Computed values

crystal  space group  functional  bulk modulus [GPa]
Sc2CoZn  Cmcm  r2SCAN  87